Calculated properties

At the PBE, unrelaxed level, VCo2Ga5 (space group P42/m) shows a mean altermagnetic band splitting calculated with PBE of 0.073 eV, a PBE maximum altermagnetic splitting ΔE_max of 0.50 eV, a degree of spin polarisation of a current flowing in the optimum direction at the PBE level of 26 % and a maximum local magnetic moment (PBE) of 1.68 Bohr magnetons.